First-principles data

Sn2SeTe, sheet, on the lattice of Ge2SeTe / HSE12 / computed VBM–CBM gap: 0.00 eV
Mn₁₄FeAl [Amm2] / r2SCAN meta-GGA (remark: doubtful) / volume per atom: 14.8 Å³/atom
Ca₂Pb₄Se₃S₃ [P2/m] / HISS / electron effective mass m*: 0.24 m_e
FeCo₆Ga₃ [P2₁/m], -3% uniaxial strain along [100] / DFT (PBEsol) / net spin moment: 0.91 Bohr magnetons per atom